Computed values

GaLaTeO$_6$ in P312 (temperature: 300) was studied in r2SCAN, where its κ$_L$ along the highest-κ direction at 300 K (r2SCAN, BTE) equals 7.89 W/(m K), its average LTC at 300 K excluding isotope scattering, from r2SCAN Boltzmann transport calculations equals 7.60 W/(m K), its Γ$_{4ph}$/Γ$_{total}$ of heat-carrying phonons at 300 K (r2SCAN, BTE) equals 3.7 %, its phonon mean free path at 50% cumulative lattice thermal conductivity at 300 K (BTE, r2SCAN) equals 34.6 nm, its lattice thermal conductivity κ$_a$ at 300 K from r2SCAN BTE calculations equals 7.89 W/(m K) and its phonon thermal conductivity along b at 300 K from r²SCAN Boltzmann transport calculations equals 7.89 W/(m K).